Calculated properties

[DFT-r2SCAN] H at the fcc Cu Σ13(510)[001] STGB, interstitial, 1.02 solute atoms per nm²: shortest H-Cu distance = 1.76 Å, Bader charge of the H solute = -0.29 e, expansion normal to the boundary, relative to the clean one = 0.02 Å